monoclinic BiSbSeTe₂ [Cm, #8], arsenic incorporated on the tellurium sublattice (As_Te) (site 1 of 4), substitution level 1/12
functional: MACE-MPA-0+D3(BJ) (machine-learned potential)
substitution energy: 0.45 eV